Computed values

LDA run on Nb3TeSe5 (Cm) finished: density of states within about 0.2 eV of the Fermi energy = 0.414 states/eV per atom